First-principles data

1. Si2ON2 in Cmc21, P on Si's site, in the growth that favours it most, with chemical potentials relative to the elements of 0 eV for P and -1.69 eV for Si: r2SCAN with HSE06 band edges (remark: an unsure finite-size correction; not checked against measurements) formation energy (charge -3, Fermi level at VBM) 19.28 eV
2. Ga3AlP4 in P-43m, interstitial Ta, an ordered alloy, in the growth that favours it most, with chemical potentials relative to the elements of -1 eV for Ta: r2SCAN with HSE06 band edges (remark: a lower state may be missing; not checked against measurements) formation energy (charge +2, Fermi level at VBM) 2.85 eV, formation energy (charge +1, Fermi level at VBM) 3.85 eV, formation energy (charge 0, Fermi level at VBM) 5.30 eV, formation energy (charge -1, Fermi level at VBM) 7.29 eV, defect formation energy at mid-gap 4.99 eV
3. InAlP2 in P-4m2, No. 115, B in an interstitial position, at the chemical-potential limit giving the lowest formation energy, Δμ(B) = -0.25 eV (elemental reference): r2SCAN with HSE06 band edges (remark: a lower state may be missing; not checked against measurements) formation energy (charge -3, Fermi level at VBM) 10.97 eV, defect formation energy at mid-gap 3.89 eV
4. Si2CN4 in Aea2, interstitial Ar, in the growth that favours it most, with chemical potentials relative to the elements of 0 eV for Ar: r2SCAN with HSE06 band edges (remark: a lower state may be missing; an unsure finite-size correction; not checked against measurements) formation energy (charge -4, Fermi level at VBM) 21.43 eV
5. InAl3P4 in P-43m, No. 215, Zr on the In site, ordered alloy, under the most favorable growth conditions for the defect, Δμ_Zr = -2.37 eV and Δμ_In = 0 eV relative to the elemental phases: r2SCAN with HSE06 band edges (remark: not checked against measurements) formation energy (charge +1, Fermi level at VBM) 0.98 eV, formation energy (charge -1, Fermi level at VBM) 5.24 eV, defect formation energy at mid-gap 2.18 eV
6. Ga7AlAs8 in F-43m, P on As's site, an ordered alloy, on the 16e site with 1 Al + 3 Ga neighbours at a mean 2.45 Å, in the growth that favours it most, with chemical potentials relative to the elements of -1.15 eV for P and -0.9 eV for As: r2SCAN with HSE06 band edges (remark: not checked against measurements) formation energy (charge 0, Fermi level at VBM) 0.12 eV, defect formation energy at mid-gap 0.12 eV
7. alpha-niobium dioxide in I41/a, No. 88, C in an interstitial position, at the chemical-potential limit giving the lowest formation energy, Δμ(C) = 0 eV (elemental reference): r2SCAN with HSE06 band edges (remark: a lower state may be missing; not converged with the cell's size; not checked against measurements) formation energy (charge 0, Fermi level at VBM) 3.94 eV
8. GaAl7N8 in Cm, No. 8, K on the Ga site, ordered alloy, under the most favorable growth conditions for the defect, Δμ_K = -0.18 eV and Δμ_Ga = -0.27 eV relative to the elemental phases: r2SCAN with HSE06 band edges (remark: not converged with the cell's size; not checked against measurements) formation energy (charge -2, Fermi level at VBM) 11.77 eV, defect formation energy at mid-gap 6.54 eV
9. InAl3As4 in P-43m, No. 215, Li on the Al site, ordered alloy, under the most favorable growth conditions for the defect, Δμ_Li = -1.14 eV and Δμ_Al = -1.23 eV relative to the elemental phases: r2SCAN with HSE06 band edges (remark: not checked against measurements) formation energy (charge +2, Fermi level at VBM) 2.34 eV, formation energy (charge 0, Fermi level at VBM) 2.19 eV, formation energy (charge -2, Fermi level at VBM) 3.10 eV, defect formation energy at mid-gap 0.95 eV
10. Dy2O3 in Ia-3, interstitial Cr, in the growth that favours it most, with chemical potentials relative to the elements of 0 eV for Cr: r2SCAN with HSE06 band edges (remark: a lower state may be missing; an unsure finite-size correction; the guest's 4f shell is frozen; not checked against measurements) formation energy (charge +5, Fermi level at VBM) -7.70 eV, formation energy (charge +4, Fermi level at VBM) -7.65 eV, formation energy (charge +3, Fermi level at VBM) -6.92 eV, defect formation energy at mid-gap 1.26 eV
11. Mg3CdTe4 in P-43m, Pt on Cd's site, an ordered alloy, with chemical potentials relative to the elements of 0 eV for Pt and 0 eV for Cd: r2SCAN+rVV10 with HSE06 band edges (remark: an unsure finite-size correction; not checked against measurements) formation energy (charge +3, Fermi level at VBM) 2.48 eV
12. rhombohedral bismuth telluride, Mo in an interstitial position, at the chemical-potential limit giving the lowest formation energy, Δμ(Mo) = -0.08 eV (elemental reference): r2SCAN+rVV10 with HSE06 band edges (remark: a lower state may be missing; not checked against measurements) formation energy (charge +3, Fermi level at VBM) 0.39 eV, formation energy (charge +2, Fermi level at VBM) 1.20 eV, formation energy (charge +1, Fermi level at VBM) 1.93 eV, formation energy (charge -2, Fermi level at VBM) 5.00 eV, defect formation energy at mid-gap 1.66 eV
13. MgZnO2 in Pmc21, No. 26, Na in an interstitial position, ordered alloy, at the chemical-potential limit that minimizes the defect formation energy, μ_Na = -0.66 eV referenced to the element: r2SCAN with HSE06 band edges (remark: a lower state may be missing; the host itself is unstable; the chemical potentials are unsure; not checked against measurements) formation energy (charge +1, Fermi level at VBM) -1.10 eV, defect formation energy at mid-gap 0.83 eV
14. Ge4SeS3 in P-1, No. 2, Pb on the Ge site, ordered alloy, 2i site, 3 S neighbors at 2.44 Å on average, most favorable growth conditions for the defect, Δμ_Pb = -0.92 eV, Δμ_Ge = 0 eV relative to the elements: r2SCAN+rVV10 with HSE06 band edges (remark: not checked against measurements) formation energy (charge 0, Fermi level at VBM) 0.19 eV, defect formation energy at mid-gap 0.19 eV
15. h-boron nitride in P63/mmc, No. 194, Mn in an interstitial position, at the chemical-potential limit giving the lowest formation energy, Δμ(Mn) = -0.1 eV (elemental reference): r2SCAN+rVV10 with HSE06 band edges (remark: a lower state may be missing; not checked against measurements) formation energy (charge -2, Fermi level at VBM) 15.49 eV
16. rhombohedral barium titanate, Ni in an interstitial position, at the chemical-potential limit giving the lowest formation energy, Δμ(Ni) = 0 eV (elemental reference): r2SCAN with HSE06 band edges (remark: a lower state may be missing; not checked against measurements) formation energy (charge +4, Fermi level at VBM) -3.78 eV, formation energy (charge +3, Fermi level at VBM) -3.25 eV, formation energy (charge +2, Fermi level at VBM) -2.25 eV, formation energy (charge +1, Fermi level at VBM) 0.60 eV, formation energy (charge 0, Fermi level at VBM) 4.35 eV, defect formation energy at mid-gap 1.71 eV
17. alpha-silicon nitride, C on the Si site, at the 6c position, 4 × N at ⟨d⟩ = 1.74 Å, under the growth limit most favourable to the dopant (Δμ_C = 0 eV, Δμ_Si = -1.6 eV, zero = pure element): r2SCAN with HSE06 band edges + a polaron self-interaction correction (remark: not checked against measurements) formation energy (charge +1, Fermi level at VBM) 3.52 eV
18. cristobalite-like germanium diselenide in I-42d, No. 122, F on the Se site, under the most favourable growth conditions for the dopant, Δμ_F = -3.32 eV and Δμ_Se = -0.42 eV relative to the elemental phases: r2SCAN+rVV10 with HSE06 band edges (remark: not checked against measurements) formation energy (charge -2, Fermi level at VBM) 4.68 eV
19. Zn4SeS3 in P-43m, No. 215, Ge on the Zn site, ordered alloy, under the most favorable growth conditions for the defect, Δμ_Ge = 0 eV and Δμ_Zn = -1.23 eV relative to the elemental phases: r2SCAN with HSE06 band edges (remark: not checked against measurements) formation energy (charge +2, Fermi level at VBM) -1.36 eV, formation energy (charge +1, Fermi level at VBM) -0.06 eV, formation energy (charge 0, Fermi level at VBM) 1.37 eV, formation energy (charge -1, Fermi level at VBM) 4.58 eV, formation energy (charge -2, Fermi level at VBM) 7.93 eV, defect formation energy at mid-gap 1.37 eV
20. YAG (Y3Al5O12) in Ia-3d, Au on Y's site, in the growth that favours it most, with chemical potentials relative to the elements of 0 eV for Au and -8.43 eV for Y: r2SCAN with HSE06 band edges + a polaron self-interaction correction (remark: not checked against measurements) formation energy (charge +1, Fermi level at VBM) 1.80 eV
21. zinc-blende BP in F-43m, Cl on P's site, in the growth that favours it most, with chemical potentials relative to the elements of -1.41 eV for Cl and -0.7 eV for P: r2SCAN with HSE06 band edges (remark: not checked against measurements) formation energy (charge -1, Fermi level at VBM) 7.96 eV
22. cubic lanthanum oxide, Sn on the La site, Wyckoff site 8a, coordination number 6 with O ligands, mean distance 2.45 Å, optimal growth conditions for this dopant, elemental-referenced chemical potentials 0 eV (Sn) and -4.47 eV (La): r2SCAN with HSE06 band edges (remark: not checked against measurements) formation energy (charge +1, Fermi level at VBM) -1.74 eV, formation energy (charge 0, Fermi level at VBM) 2.17 eV, formation energy (charge -1, Fermi level at VBM) 4.80 eV, formation energy (charge -2, Fermi level at VBM) 9.40 eV, formation energy (charge -3, Fermi level at VBM) 13.84 eV, defect formation energy at mid-gap 0.72 eV
23. galena (lead sulfide) in Fm-3m, No. 225, C in an interstitial position, atoms exchanged with reservoirs of the pure elements: HSE (remark: a lower state may be missing; not checked against measurements) formation energy (charge -2, Fermi level at VBM) 5.94 eV
24. rutile tin dioxide in P42/mnm, No. 136, N on the O site, under the most favourable growth conditions for the dopant, Δμ_N = -1.03 eV and Δμ_O = -2.81 eV relative to the elemental phases: r2SCAN with HSE06 band edges (remark: an unsure finite-size correction; not checked against measurements) formation energy (charge +5, Fermi level at VBM) -0.84 eV, formation energy (charge +4, Fermi level at VBM) 0.48 eV
25. Pb2ZrTiO6 (PZT 50/50) in R3m, No. 160, vanadium on the Pb site, Wyckoff 3a site with 9 O neighbours, mean distance 2.77 Å, chemical potentials set to the elemental phases: HSE (remark: a hybrid suits this metal reservoir poorly; not checked against measurements) formation energy (charge -3, Fermi level at VBM) 8.29 eV
26. stibnite antimony trisulfide in Pnma, No. 62, Ga on the Sb site, at the 4c position, 5 × S at ⟨d⟩ = 2.70 Å, under the growth limit most favourable to the dopant (Δμ_Ga = -1.25 eV, Δμ_Sb = 0 eV, zero = pure element): r2SCAN+rVV10 with HSE06 band edges (remark: a lower state may be missing; not checked against measurements) formation energy (charge -1, Fermi level at VBM) 2.48 eV, formation energy (charge -2, Fermi level at VBM) 3.84 eV
27. HfZrO4 (HZO) in Cmmm, No. 65, Ba on the Hf site, under the most favourable growth conditions for the dopant, Δμ_Ba = -5.74 eV and Δμ_Hf = -9.21 eV relative to the elemental phases: r2SCAN with HSE06 band edges + a polaron self-interaction correction (remark: the host itself is unstable; the chemical potentials are unsure; not converged with the cell's size; not checked against measurements) formation energy (charge -1, Fermi level at VBM) 6.79 eV
28. rhombohedral Bi2Se3 in R-3m, interstitial B, in the growth that favours it most, with chemical potentials relative to the elements of -0.02 eV for B: r2SCAN+rVV10 with HSE06 band edges + a hydrogenic model with r2SCAN's band mass (remark: a lower state may be missing; not checked against measurements) formation energy (charge 0, Fermi level at VBM) 1.99 eV
29. ZrSiO4 (zirconium silicate) in I41/amd, No. 141, Ni in an interstitial position, at the chemical-potential limit giving the lowest formation energy, Δμ(Ni) = 0 eV (elemental reference): r2SCAN with HSE06 band edges (remark: a lower state may be missing; an unsure finite-size correction; not checked against measurements) formation energy (charge +3, Fermi level at VBM) -4.41 eV
30. MgZn7Se8 in F-43m, No. 216, Rh on the Mg site, ordered alloy, under the most favorable growth conditions for the defect, Δμ_Rh = -0.02 eV and Δμ_Mg = -2.1 eV relative to the elemental phases: r2SCAN with HSE06 band edges (remark: not checked against measurements) formation energy (charge +2, Fermi level at VBM) 0.67 eV, formation energy (charge +1, Fermi level at VBM) 0.85 eV, formation energy (charge 0, Fermi level at VBM) 1.47 eV, formation energy (charge -1, Fermi level at VBM) 3.61 eV, formation energy (charge -2, Fermi level at VBM) 6.95 eV, defect formation energy at mid-gap 1.47 eV
31. alpha-alumina in R-3c, No. 167, Si in an interstitial position, at the chemical-potential limit giving the lowest formation energy, Δμ(Si) = 0 eV (elemental reference): r2SCAN with HSE06 band edges (remark: a lower state may be missing; not checked against measurements) formation energy (charge -4, Fermi level at VBM) 40.27 eV
32. fluorite ceria, Mn on the Ce site, under the most favourable growth conditions for the dopant, Δμ_Mn = -4 eV and Δμ_Ce = -8.97 eV relative to the elemental phases: r2SCAN with HSE06 band edges (remark: not checked against measurements) formation energy (charge +3, Fermi level at VBM) -0.35 eV, formation energy (charge +2, Fermi level at VBM) 0.40 eV, formation energy (charge +1, Fermi level at VBM) 1.37 eV, formation energy (charge 0, Fermi level at VBM) 3.03 eV, formation energy (charge -1, Fermi level at VBM) 4.42 eV, defect formation energy at mid-gap 2.61 eV